First-principles data

* Y4BiN3 (yttrium bismuth nitride) (P63/mmc, no. 194): DFT (r2SCAN) average partial charge on yttrium by Bader partitioning 1.79 e, average partial charge on bismuth by Bader partitioning -1.12 e, average partial charge on nitrogen by Bader partitioning -2.01 e